crystal; symmetry; system; functional; remark; result
Al3B2N4Sb; R3m; -; DFT-r2SCAN; without LO-TO splitting; highest Γ-point phonon frequency 1132 cm-1
WMoRu3Ag3; Amm2; -; DFT-HSE06; -; near-Fermi-level density of states (DOS, window half-width ≈ 0.2 eV) 0.367 states/eV per atom
NbV3Pd8; C2/m; -; DFT-PBEsol; without LO-TO splitting; highest Γ-point phonon frequency 233 cm-1
YCdNS; R-3m; -; rVV10; -; volume per atom 20 A^3/atom
Sn2BiSbSe5; Cm; -; PET-MAD-S 1.6 (machine-learned potential); without LO-TO splitting; highest Γ-point phonon frequency 163 cm-1
InAl3N4; Amm2; uniaxial [100] strain of -2.4%; B1WC; -; calculated minimum direct energy gap 3.021 eV
PdNiTe4; P2/m; -; HSE06+D3(BJ); -; volume per atom 22 A^3/atom
Pb3SnTe4; Cmmm; -; DFT-r2SCAN; -; calculated band gap E_g 0.6 eV